DFT results

Q: What does DFT-r2SCAN give for Ru at the Σ11 (113)[1-10] symmetric tilt grain boundary in fcc Ir (substituting for Ir, 2.72 solute atoms per nm²) (remark: the solute's site lies off the boundary plane)?
A: The smallest distance between an ruthenium atom and any iridium atom is 2.66 angstrom, the q_Bader(Ru solute) is 0.38 e and the normal expansion relative to the clean grain boundary is -0.01 angstrom.

Q: What does DFT-r2SCAN give for the contact between hcp Ru(0001) (bottom) and fcc Ir(111) (top) (the lowest in energy of 3 small samples, listed from the bottom up, strained by up to 0.3%, close-packed rows parallel, with about 25% of the atoms exchanged at random between the two interfacial planes) (remark: the mixing is imposed, and needn't be stable)?
A: The min. interfacial d(Ru-Ir) (bottom Ru to top Ir) is 2.64 angstrom.